{"formula": "Cl_O defect in a-In-Zn-O (In/Zn = 1/2)", "case": "average over sites", "xc": "HSE06 (relaxed in HSE06)", "remark": "a learned potential made the glass; not checked against measurements; a lower hop is often missed; one hop doesn't show how mobile it is", "lowest single-hop migration barrier of Cl, charge +1 [eV]": 1.93}
{"formula": "zinc-blende GaAs", "sg": "F-43m", "case": "Cu on Ga's site, net spin 2 μB at charge 0 and 1 μB at charge -1", "xc": "DD-r2SCAN", "remark": "such values missed their lab check", "emission bandwidth at 0 K for electron capture by a center of charge 0 [eV]": 0.09, "0 K emission peak width (FWHM) for capture of a VBM hole by the -1 charge state [eV]": 0.08}
{"formula": "reaction 9 Cu(P(CH3)3)(acac)(g) + 13 Al(C2H5)3(g) → Cu9Al4(s) + 9 Al(C2H5)2(acac)(g) + 9 P(CH3)3(g) + 21 C2H4(g) + 21/2 H2(g)", "case": "acac: acetylacetonate", "xc": "r2SCAN+rVV10//rev-vdW-DF2", "remark": "this method missed its lab check, putting depositions too far uphill", "ΔE_elec of reaction [eV]": -4.84, "ΔrG at 200 °C, pi = 1 bar for every gas [eV]": -23.38, "ΔrG at 300 °C, pi = 1 bar for every gas [eV]": -26.59, "ΔrG at 400 °C, pi = 1 bar for every gas [eV]": -29.77}
{"formula": "amorphous Ga-Zn-O with Ga:Zn = 5:1", "case": "Ga atom (bonded to 4 O; 2.74 Å from the defect) at interstitial H (charge +1; as a hydroxyl; nearest metals Ga at 2.4 Å, Ga at 2.5 Å, Ga at 2.7 Å, Ga at 3.1 Å and Ga at 3.4 Å)", "xc": "HSE06 on r2SCAN geometries", "remark": "such values missed their lab check; a learned potential made the glass; includes a lasting rearrangement of the glass; the sign means little, as η is near 1", "⁷¹Ga quadrupolar coupling constant C_Q [MHz]": -16.6}
{"formula": "an extra Br atom in amorphous Ta36Si14N50", "case": "mean over cells, without zero-point energy", "xc": "PBEsol on rescaled r2SCAN geometries", "remark": "not checked against measurements; a most stable site has a host atom moved to another place, and a lower one may have been missed; the glass itself settled at a site, which makes this unsure; a learned potential made the glass", "dissolution energy per atom from gaseous Br₂ at the most stable site [eV]": -0.34}
{"formula": "the reaction (CH3)2NNH2* → CH3N(CH2)NH2* + H* on Rh(111) precovered with 1.9 (EtCp) per nm²", "case": "1.57 nm² cell", "xc": "rev-vdW-DF2", "remark": "this method missed its lab check on clean surfaces' barriers", "forward barrier Ea,fwd, referenced to the adsorbed reactant [eV]": 0.75}
{"formula": "4H-SiC", "case": "complex formed by Sc incorporated on the Si sublattice and vanadium incorporated on the Si sublattice, 4H polytype, charge +1, spin 1/2, on the quasi-cubic site of Si and the quasi-cubic site of Si, about C1 symmetry, nucleus: V with 4 C at 1.83 to 1.93 Å, part of the defect, 5.13 Å from the atom with the most spin", "xc": "PBEsol on HSE06 geometries", "Voronoi spin population of the atom [electrons]": -0.003}
{"formula": "amorphous In-Ga-Zn oxide (In:Ga:Zn = 2:1:2)", "case": "In atom (with a share of the trapped electrons; neighbours O at 2.11, 2.23, 2.24, 2.25 and 2.41 Å; nearest metal In at 2.93 Å; 1.97 Å from the defect) at an O vacancy (charge 0; the missing O was bonded to 2 In and 1 Ga; nearest metals In at 1.5 Å, In at 2.0 Å, Ga at 2.1 Å, Ga at 3.2 Å and Zn at 3.4 Å)", "xc": "HSE06 ΔSCF on r2SCAN geometries", "remark": "not checked against measurements; a learned potential made the glass", "In 3d core-level binding energy shift relative to the In average in the defect-free film [eV]": -0.51}
{"formula": "Ta₄N₅", "sg": "I4/m, #87", "case": "Os incorporated on the Ta sublattice, Δμi ≤ 0 and vacancy E_f ≥ 0 as the only bounds on the rich limits, no limits from other compounds", "xc": "PBEsol on r2SCAN geometries", "remark": "not checked against measurements", "solution energy of Os under Ta-rich conditions, relative to bulk Os [eV]": 4.75, "solution energy of Os under N-rich conditions, relative to bulk Os [eV]": 1.91}
{"formula": "cubic Sc₂O₃", "case": "N-vacancy pair (N(O)–v(Sc)), charge +1, C1 symmetry, local vibrational mode: the highest of 2", "xc": "HSE06 at r2SCAN's lattice", "remark": "its lab check passed, but had no case like this", "ω_harm [1/cm]": 1121}
{"formula": "amorphous In-Ga-O with In:Ga = 1:2", "case": "O atom (bonded to 2 In and 1 Ga; 2.99 Å from the defect) at interstitial H (charge +1; as a hydroxyl; nearest metals Ga at 2.5 Å, Ga at 2.6 Å, Ga at 2.8 Å, Ga at 2.9 Å and In at 3.1 Å)", "xc": "HSE06 on r2SCAN geometries", "remark": "such values missed their lab check; a learned potential made the glass; includes a lasting rearrangement of the glass", "C_Q(¹⁷O) [MHz]": 5.62}
{"formula": "rutile SnO₂", "sg": "P4₂/mnm, #136", "case": "Cd incorporated on the Sn sublattice, charge +1, spin 3/2, about C1 symmetry, nucleus: Cd with 6 O at 2.11 to 2.31 Å, part of the defect, 2.3 Å from the atom with the most spin", "xc": "r2SCAN on HSE06 geometries", "remark": "the isotropic part lacks core polarization", "Fermi contact coupling constant of ¹¹¹Cd [MHz]": 202, "axial hyperfine parameter b of ¹¹¹Cd (defined by A∥ = a + 2b) [MHz]": 15.2}
{"formula": "gaseous Cr(OH)", "case": "name: hydroxochromium", "xc": "G0W0@ωB97X-D3(BJ)//ωB97X-D3(BJ)", "remark": "not checked against measurements", "ionization energy of occupied level 1, counted from the highest, degenerate levels grouped [eV]": 7.6, "ionization energy of occupied level 2, counted from the highest, degenerate levels grouped [eV]": 8.3, "ionization energy of occupied level 3, counted from the highest, degenerate levels grouped [eV]": 9.0, "ionization energy of occupied level 4, counted from the highest, degenerate levels grouped [eV]": 10.4, "ionization energy of occupied level 5, counted from the highest, degenerate levels grouped [eV]": 10.9, "ionization energy of occupied level 6, counted from the highest, degenerate levels grouped [eV]": 11.2}
{"formula": "ordered In₀.₇₅Al₀.₂₅As", "sg": "P-43m, #215", "case": "Be incorporated on the In sublattice, ordered alloy, elemental reference states for all atomic chemical potentials", "xc": "HSE06", "remark": "not checked against measurements", "midgap formation energy [eV]": 0.65, "most stable charge state with the Fermi level at midgap [e]": -1, "E_form at the VBM (q = -1) [eV]": 1.17}
{"formula": "gaseous FeH2", "case": "name: iron dihydride", "xc": "G0W0@ωB97X-D3(BJ)//ωB97X-D3(BJ)", "remark": "not checked against measurements", "ionization energy of occupied level 1, counted from the highest, degenerate levels grouped [eV]": 10.1, "ionization energy of occupied level 2, counted from the highest, degenerate levels grouped [eV]": 10.3, "ionization energy of occupied level 3, counted from the highest, degenerate levels grouped [eV]": 11.4, "ionization energy of occupied level 4, counted from the highest, degenerate levels grouped [eV]": 12.3, "ionization energy of occupied level 5, counted from the highest, degenerate levels grouped [eV]": 13.1, "ionization energy of occupied level 6, counted from the highest, degenerate levels grouped [eV]": 14.3}
{"formula": "Mo", "sg": "Im-3m, #229", "case": "Sc solute", "xc": "optB86b-vdW on r2SCAN geometries", "remark": "the same calculation in r2SCAN missed its lab check on differences between solutes", "equilibrium vacancy-mechanism diffusion activation energy Q, measured from its lowest-energy site [eV]": 4.08}
{"formula": "amorphous In-Ga-Zn oxide (In:Ga:Zn = 4:1:1)", "case": "In atom (bonded to 6 O at 2.06 to 2.26 Å), defect-free, quenched sample 5", "xc": "HSE06 on r2SCAN geometries", "remark": "such values missed their lab check, which had only other elements; a learned potential made the glass", "indium-115 quadrupolar coupling C_Q [MHz]": 221}
{"formula": "gaseous ZrI", "case": "name: zirconium monoiodide", "xc": "binary-encounter-Bethe (BEB) theory on G0W0 levels//ωB97X-D3(BJ)", "remark": "not checked against measurements; a ground state's spin is unsure", "electron-impact TICS at 50 eV [Å²]": 13.4, "electron-impact TICS at 70 eV [Å²]": 12.8, "electron-impact TICS at 100 eV [Å²]": 11.6, "electron-impact TICS at 200 eV [Å²]": 8.36, "electron-impact TICS at 500 eV [Å²]": 4.58, "electron-impact TICS at 1000 eV [Å²]": 2.70}
{"formula": "clean platinum (111) surface", "case": "reaction Pt(MeCp)Me3 → Pt(MeCp)Me2* + Me* (dissociative adsorption), 1.07 nm² simulation cell", "xc": "r2SCAN+rVV10", "remark": "its electronic state is in doubt", "ZPE(product) − ZPE(separated reactants) [eV]": -0.03}
{"formula": "Co(iPr-dad)2 adsorbed on Co/Si-terminated CoSi(100) precovered with 5.1 Cl per nm²", "case": "1.56 nm² cell, iPr-dad: 1,4-diisopropyl-1,4-diazabutadiene", "xc": "optB88-vdW//rev-vdW-DF2", "remark": "the same calculation in rev-vdW-DF2 missed its lab check on clean surfaces", "surface binding energy of the adsorbate, Eb (negative if bound) [eV]": -2.28}
{"formula": "amorphous In-Ga-Zn oxide (In:Ga:Zn = 1:3:6)", "case": "Ga atom (bonded to 4 O at 1.82 to 1.88 Å), defect-free, quenched sample 8", "xc": "HSE06 on r2SCAN geometries", "remark": "such values missed their lab check; a learned potential made the glass", "⁷¹Ga quadrupolar coupling constant C_Q [MHz]": 6.5}
{"formula": "interstitial H near the interface of Al2O3 on Ge(001)", "case": "0.3 Å into the Ge from interface 2, the lower (001) face of Ge against Al2O3, bonded to 1 O at charge +1, bonded to 1 O at charge -1", "xc": "r2SCAN", "remark": "one site in one model; its rebonding leaves an atom further out short of a bond; the H stays a proton, with its electrons on the stack's own atoms; its depth differs with its charge; the same calculation in HSE06 missed its lab check", "U_eff (q = 0) [eV]": -3.45}
{"formula": "diffusion of the interstitial N along the (103)[010] symmetric tilt grain boundary in C11b MoSi2", "xc": "r2SCAN", "remark": "not checked against measurements", "defect segregation energy, E_seg, from the MoSi₂ bulk to the boundary (negative for attraction) [eV]": -1.36}
{"formula": "V-doped Ge (Fd-3m, 6.8×10²⁰ cm⁻³, 1.56 at.% substitutional V)", "case": "neutral dopants arranged periodically, fixed undoped r2SCAN cell, without spin-orbit interaction, Ec evaluated at L", "xc": "r2SCAN", "remark": "not checked against measurements", "doping-induced valence band edge shift (aligned at the host cores) [eV]": -0.106, "fraction of spectral weight preserved at the valence band edge [%]": 81, "vanadium character of the valence band edge [%]": 9.9, "difference in valence band edge energy between spin channels (minority minus majority) [eV]": 0.124, "ΔEC on doping (host-core aligned) [eV]": 0.090, "spectral weight retained by the conduction band edge [%]": 87}
{"formula": "polar orthorhombic HfO₂ (space group Pca2_1) with 6.25% of the cations replaced by Mg and 6.25% by Mo", "case": "stress-free, one Hf₂₈Mg₂Mo₂O₆₄ SQS, homogeneous ferroelectric reversal, oxygen shifting across the cation planes via the Pbcm phase", "xc": "r2SCAN", "remark": "the same calculation in r2SCAN+rVV10 missed its lab check; real films switch at far lower fields", "intrinsic coercive field from max. dE/dP along the path, forward switching [MV/cm]": 17.5, "homogeneous-switching coercive field from the path's steepest slope, backward [MV/cm]": 16.3}
{"formula": "argutite (GeO₂)", "case": "vanadium incorporated on the Ge sublattice, charge -1, spin 1, about D2h symmetry, nucleus: Ge with 6 O at 1.85 to 1.93 Å, 3.42 Å from the atom with the most spin, mean of 4 alike", "xc": "DD-PBE0 on HSE06 geometries", "remark": "the isotropic part lacks core polarization", "⁷³Ge Fermi contact hyperfine interaction [MHz]": -3.14, "anisotropic ⁷³Ge hyperfine coupling constant b (A∥ = a + 2b) [MHz]": -0.12}
{"formula": "a free-standing (111) film of 5 cation layers cut from cubic (fluorite, Fm-3m) CeO2", "case": "with 5 HF taken up on each face per 51 Å² cell", "xc": "LDA on r2SCAN+rVV10 geometries", "remark": "not checked against measurements; some molecules are loosely bound and turn easily; sensitive to the arrangement of H", "vacuum-level difference ΔE_vac between the two sides (absolute value) [eV]": 0.00}
{"formula": "XeF₂ on amorphous HfO₂ (6.7 F per nm²)", "case": "undissociated, 0.84 molecules/nm²", "xc": "rev-vdW-DF2//r2SCAN+rVV10", "remark": "not checked against measurements; one small patch, and a learned potential made the glass; the surface is metastable, as it has a lower form; at best metastable, as a reacted form is lower in r2SCAN+rVV10", "adsorption energy, negative when adsorption is favourable [eV]": -0.91}
{"formula": "Si(111), with one OH on each top Si atom", "case": "ordered monolayer of the aminosilane C16H37NSi (O-H* + R-SiMe2(NMe2) → O-SiMe2R* + HNMe2, R = dodecyl), 2.61 molecules/nm², 1 per cell", "xc": "r2SCAN+rVV10 on rev-vdW-DF2 geometries", "remark": "not checked against measurements", "reaction energy per molecule relative to the uncoated surface and gas-phase molecules (negative = favorable) [eV]": -1.59}
{"formula": "amorphous In-Zn-O with In:Zn = 1:3", "case": "Zn atom (bonded to 4 O; 3.35 Å from the defect) at an O vacancy holding two H (charge 0; as two H on metals; the missing O was bonded to 4 Zn; nearest metals Zn at 1.7 Å, Zn at 2.0 Å, Zn at 2.5 Å, Zn at 3.1 Å and Zn at 3.4 Å)", "xc": "LAK on r2SCAN geometries", "remark": "such values missed their lab check; a learned potential made the glass; includes a lasting rearrangement of the glass", "C_Q (e²qQ/h) of ⁶⁷Zn [MHz]": -19.5}
{"formula": "a-In-Ga-O (In:Ga = 3:1) containing an Cl_i defect", "case": "at a site where it rests at charge -1 as a chloride ion, with Cl bonded to In at 2.63 Å, In at 2.63 Å, In at 2.75 Å, In at 2.85 Å, Fermi level at the conduction band minimum, against ½Cl2", "xc": "DD-PBE0", "remark": "a learned potential made the glass; not checked against measurements; one site in one model; includes a lasting rearrangement of the glass", "energy required to form the defect in charge state -1 [eV]": -0.27}
{"formula": "SiO₂(101) surface in the α-cristobalite phase with a silanol number of 4.9 OH/nm² (single silanols)", "case": "etch step (*CH2)SiF3 + HF(g) + NH3(g) → *CH3 + NH3(g) + SiF4(g) (HF breaking the last Si-C back bond, with NH3 as the proton's relay), lateral cell size: 1.63 nm²", "xc": "r2SCAN+rVV10", "remark": "the saddle covers only a later part of the step", "lower bound on the wavenumber of the unstable (imaginary) mode at the TS [1/cm]": 1049}